Simulation summary

DFT (r2SCAN) run on diamond cubic Si in Fd-3m, Al on Si's site next to interstitial H, charge 0 (remark: such values missed their lab check; one k-point can split like atoms by about 0.3 eV; the frozen core may make Si's shifts 10 to 20% too large) finished: initial-state Si 2p core-level binding energy shift relative to the pristine crystal for an atom 2.3 Å from the defect center = 0.43 eV, initial-state Si 2p core-level binding energy shift relative to the pristine crystal for an atom 2.5 Å from the defect center = -0.47 eV, Si 2p ΔBE (initial state, defective minus perfect crystal, 2-atom average at 2.8 Å from the defect center) = -0.47 eV, Si 2p ΔBE (initial state, defective minus perfect crystal, 2-atom average at 3.6 Å from the defect center) = 0.05 eV, initial-state Si 2p core-level binding energy shift relative to the pristine crystal, averaged over 2 atoms at 3.7 Å from the defect center (lower value of 2 inequivalent site types at that distance) = -0.02 eV, initial-state Si 2p core-level shift (CLS, binding-energy scale) from pristine bulk for one atom in the shell 3.7 Å from the defect center, higher in value of the shell's 2 site classes = 0.17 eV